Computed values

When the neutral point defect Sb_i in Pd4Zr3Sb4 (space group I-42m, #121) (33-atom cell, from the pure elements) is calculated with LDA (remark: doubtful: it includes the strain energy of another functional's geometry), the energy of formation is 1.41 eV.

When the neutral point defect V_N in NbTa5N3 (space group R3, #146) (36-atom cell, from the pure elements) is calculated with PBEsol, the energy of formation is 2.73 eV.

When the neutral point defect V_Al (site 3 of 4) in aluminium (space group P31m, #157) (54-atom cell, from the pure elements) is calculated with HSE06 (remark: doubtful: it includes the strain energy of another functional's geometry), the energy of formation is 0.67 eV.

When the neutral point defect V_Al (5-fold site) in Al4Y4O11 (space group Pm, #6) (38-atom cell, from the pure elements) is calculated with PBEsol, the energy of formation is 2.71 eV.

When the neutral point defect Be_Zn (site 1 of 6) in Zn6PbBeS8 (space group Cm, #8) (32-atom cell, from the pure elements) is calculated with PBEsol, the energy of formation is -0.12 eV.

We ran PET-MAD-S 1.6 (machine-learned potential) on a neutral C vacancy (site 6 of 7) in Sn2Si6C7Ge (space group R3m) (48-atom cell, from the pure elements) and found that its energy of formation is 4.36 eV.

When a neutral Pt vacancy in IrPtGe2 (space group P21/m) (32-atom cell, from the pure elements) is calculated with r2SCAN+SOC (remark: doubtful: it includes the strain energy of another functional's geometry), the energy of formation is 1.63 eV.

We ran HSE06 on the neutral point defect Mg_Co in Ni2CoMgC (space group P4/mmm, #123) (30-atom cell, from the pure elements) (remark: doubtful: it includes the strain energy of another functional's geometry) and found that its energy of formation is 0.66 eV.